DFT results

With DFT-HSE06, we obtain for Ba2AuBi (space group Fm-3m) a calculated VBM–CBM gap of 0.8 eV.
Calculations on orthorhombic AlB2N3 (space group No. 44) with LAK yield a calculated lowest direct bandgap of 4.425 eV.
Calculations on Rh2Cu3 (space group R-3m) with DFT-HSE06 yield a lowest q = 0 optical phonon frequency ν_opt (minus sign if imaginary) of 66.96 cm⁻¹.
Calculations on rhombohedral Ba2AuSi (space group No. 160) with DFT-PBEsol yield a C13 of 5.77 GPa, a C33 of 28.03 GPa, a C44 of 1.69 GPa, a Drude plasma energy ħω_p averaged over directions of 2.571 eV, an in-plane Drude plasma frequency of 2.872 eV and an ωp ∥ c of 1.827 eV.
With DFT-r2SCAN, we obtain for FeN2 (space group Pnnm) (remark: doubtful: it relaxed to a cell whose proportions differ from the given one's by over 8%) a volume per atom of 8 Å³ per atom.
With DFT (LDA), we obtain for monoclinic ZnHgSSe (space group No. 9) a direction-averaged hole mass mh (harmonic mean) of 0.096 m0, a maximum zone-centre phonon frequency ω_max of the modelled cell of 332.6 cm⁻¹ and an alloy formation enthalpy from the I-42d parent compounds Hg2SSe and Zn2SSe of 5.156 meV atom⁻¹.
With evGW0@r²SCAN, we obtain for chalcopyrite zinc germanium diarsenide a calculated lowest direct bandgap of 1.218 eV. Experiment gives it a band gap of 1.15 eV.
Calculations on rhombohedral KFeO3 (space group No. 146) with DFT-PBEsol (remark: without LO-TO splitting) yield a highest-frequency Γ mode without LO–TO splitting of 665 cm⁻¹.
With DFT-r2SCAN, we obtain for cubic In3AlN4 (space group No. 215) (-1% biaxial strain in the (001) plane) a volume per atom of 14 Å³ per atom.
Calculations on orthorhombic V5In (space group No. 65) with DFT (LDA) yield an average DOS within approximately ±0.4 eV of the Fermi level of 0.993 states/eV per atom.
Calculations on hexagonal MoS3 (molybdenum(VI) sulfide) (space group No. 173) with DFT-PBEsol (remark: without LO-TO splitting) yield a highest-frequency Γ mode without LO–TO splitting of 482 cm⁻¹.
Calculations on rhombohedral BaIr2Co (space group No. 160) with vdW-DF-C09 yield a calculated VBM–CBM gap of 0.0 eV.
With DFT-PBEsol, we obtain for monoclinic Cu2Al2SeS3 (space group No. 5) (+2% uniaxial strain along [010], other dimensions held) a ΔE vs. the undeformed cell of 2.641 meV atom⁻¹ and a uniaxial stress σ (positive in tension) of 2.229 GPa.
Calculations on Sc3Ir3Rh3Al2Ga (space group Imm2) with AM05 yield a calculated VBM–CBM gap of 0.0 eV.
Calculations on tetragonal Ti4RhAu3 (space group No. 139) with DFT-HSE06 yield a calculated VBM–CBM gap of 0.0 eV.
Calculations on tetragonal NaAlO2 (sodium aluminum dioxide) (space group No. 122) with MACE-MPA-0+D3(BJ) (machine-learned potential) yield a lowest q = 0 optical phonon frequency ν_opt (minus sign if imaginary) of 137.1 cm⁻¹.
Calculations on orthorhombic AgCd2GaTe4 (space group No. 31) with SG4 yield a volume per atom of 32 Å³ per atom.
With LDA+SOC, we obtain for trigonal SnGe5Se5Te (space group No. 156) (at 1 GPa) (remark: doubtful: the gap is so narrow that the bands may be crossed or inverted) a calculated VBM–CBM gap of 0.1 eV.
With DFT-r2SCAN, we obtain for CaMgGa2Al (space group I-4m2) a ΔEf of -0.4 eV/atom.
Calculations on cubic Zn6TiO8 (space group No. 225) (+1.5% uniaxial strain along [111], other dimensions held) with DFT-PBEsol yield a static εr of 34.
Calculations on trigonal Si5C (space group No. 156) (at 6 GPa) with GFN1-xTB (tight binding) yield an average DOS within approximately ±0.2 eV of the Fermi level of 0.073 states/eV per atom.
Calculations on orthorhombic RbKLiTiOF5 (space group No. 44) with DFT-r2SCAN yield a ΔEf of -3.3 eV/atom.
Calculations on tetragonal Ta2Co (space group No. 140) with DFT-HSE06 yield an average DOS within approximately ±0.4 eV of the Fermi level of 0.645 states/eV per atom and a maximum zone-centre phonon frequency ω_max of the modelled cell of 328.7 cm⁻¹.
With DFT-PBEsol, we obtain for trigonal In5GaP5As (space group No. 156) (+2% biaxial strain in the (11-20) plane) (remark: without LO-TO splitting) a highest-frequency Γ mode without LO–TO splitting of 337 cm⁻¹.